GaPb (I-4m2) by GGA-PBE -> V/N 26.7 Å3/atom
AuBiNb2O6 (Pmm2), -1.5% biaxial strain in the (100) plane by GGA-PBEsol -> V/N 12.7 Å3/atom
TaBGe2 (P3m1) by GGA-PBEsol -> V/N 16.7 Å3/atom
BiGe2SbSe5 (R3m) by vdW-DF-cx -> V/N 26.8 Å3/atom